We ran r2SCAN+rVV10 on RbLaSe2 (11-20) [R-3m] grown on MoTe2 (0001) [P63/mmc] and found that its ideal work of separation (W_sep) is 0.333 J m-2, its minimum interfacial distance is 3.50 angstrom and its interface dipole (ID) is -0.319 eV.

When I4/mmm In(101) on Cmcm Zr3AlN(010), fit 3 is calculated with r2SCAN+rVV10, the ideal work of separation (W_sep) is 2.93 J m-2, the minimum interfacial distance is 3.06 angstrom and the ΔΦ (In relative to Zr3AlN) is -0.0767 eV.

When a Sn (100)/Li3PO4 (110) stack is calculated with r2SCAN+rVV10 with HSE06 band edges, the electron barrier height is 4.75 eV.

When CdS (100) [F-43m] grown on ZnGa2O4 (100) [Fd-3m], fit 2 is calculated with r2SCAN+rVV10, the ideal work of separation (W_sep) is 2.01 J m-2, the minimum interfacial distance is 2.26 angstrom and the interface dipole (ID) is 0.325 eV.

We ran r2SCAN+rVV10 on Cu (100) [Fm-3m] grown on Lu2WO6 (001) [P2/c] and found that its minimum interfacial distance is 1.97 angstrom.

When Pt (111) [Fm-3m] grown on Bi2Se3 (0001) [R-3m] is calculated with r2SCAN+rVV10, the minimum interfacial distance is 2.41 angstrom and the interface dipole (ID) is 0.837 eV.

When Im-3m Na(110) on P-3m1 CaZn2As2(0001) is calculated with r2SCAN+rVV10 (remark: this method failed a lab check: work of separation), the ideal work of separation (W_sep) is 0.687 J m-2.

When Pm-3m CsHgF3(100) on R-3m BaNiF6(11-20) is calculated with r2SCAN+rVV10, the ideal work of separation (W_sep) is 0.548 J m-2, the minimum interfacial distance is 2.30 angstrom and the interface dipole (ID) is -0.877 eV.